CdZrSi$_2$O$_7$ (C2) was studied in DFT-HSE06, where its electron effective mass equals 0.55 m_e.
C$_{18}$H$_{14}$O$_2$S$_2$ (P$\bar{1}$) (at 2 GPa) was studied in SCC-DFTB+LJ (tight binding) (remark: doubtful), where its electron effective mass equals 3.31 m_e.
AuAlS$_2$ (P4$_2$/m) was studied in DFT (LDA), where its electron effective mass equals 0.71 m_e.
Ca$_2$TiO$_4$ (P4$_1$22) (+1.5% axial strain along [001] at fixed cross-section) was studied in DFT-PBEsol, where its electron effective mass equals 1.36 m_e.